First-principles data

* (100)-oriented SrRhGa surface (space group P4/nmm), d_slab = 8.7 Å: PET-MAD-S 1.6 (machine-learned potential) surface energy γ 0.98 J m-2
* (100)-oriented Ba2In3Bi2 surface (space group C2/m), d_slab = 17.3 Å: DFT-r2SCAN (remark: doubtful: it includes the strain energy of another functional's geometry) surface energy γ 0.36 J m-2
* HgZn2SSe2 (space group I-4m2), (100) surface, 4.0 Å film: DFT-PBEsol surface energy γ 0.28 J m-2
* magnesium tetraboride (MgB4) (space group Pnma), (001) surface plane, d_slab = 14.8 Å: optB86b-vdW (remark: doubtful: it includes the strain energy of another functional's geometry) surface energy γ 2.52 J m-2
* (010)-oriented AgCu9 surface (space group C2/m), d_slab = 3.6 Å: HISS (remark: doubtful: it includes the strain energy of another functional's geometry) surface energy γ 1.34 J m-2
* (100)-oriented BaCdBiF surface (space group P4/nmm), d_slab = 9.3 Å: r2SCAN+D3(BJ) surface energy γ 0.65 J m-2
* Mg4Pt2InAl (space group P-6m2), (11-20) surface, 11.2 Å film: HSEsol (remark: doubtful: it includes the strain energy of another functional's geometry) surface energy γ 1.25 J m-2
* (11-20)-oriented TiNb3CN3 surface (space group R3m), d_slab = 6.2 Å: r2SCAN+SOC (remark: doubtful: it includes the strain energy of another functional's geometry) surface energy γ 2.66 J m-2
* (100)-oriented Nb3Ru4Cu surface (space group I4/mmm), d_slab = 8.8 Å: DFT-r2SCAN surface energy γ 2.48 J m-2
* (110)-oriented Nb5V surface (space group C2/m), d_slab = 6.1 Å: DFT-HSE06 (remark: doubtful: it includes the strain energy of another functional's geometry) surface energy γ 2.51 J m-2
* (10-10)-oriented Cs5CuAs2 surface (space group R-3m), d_slab = 8.8 Å: BEEF-vdW (remark: doubtful: it includes the strain energy of another functional's geometry) surface energy γ 0.20 J m-2
* Sc6IrCo5 (space group Cmmm), (010) surface, 6.6 Å film: DFT-HSE06 (remark: doubtful: it includes the strain energy of another functional's geometry) surface energy γ 1.71 J m-2